DFT results

tetragonal Cs$_2$OsBr$_2$Cl$_4$ (I4/mmm) was studied in r2SCAN+rVV10, where its electron effective mass equals 15.00 m_e.